Crystal; Symmetry; Theory; Elastic constant C44 [GPa]; Isotropic Poisson ratio (VRH); Longitudinal sound speed in the polycrystalline material [km/s]; Speed of sound (shear waves, polycrystal) [km/s]; Debye characteristic temperature from elastic data [K]
PdAgSn2Al2; P-6m2; PET-OMat-S (machine-learned potential); 8.76; 0.421; 3.448; 1.271; 155.8